Calculated properties

Compound	Space group	Functional	Volume per atom [Å³ per atom]
Ti₂SSeTe₂	P3m1	BEEF-vdW	26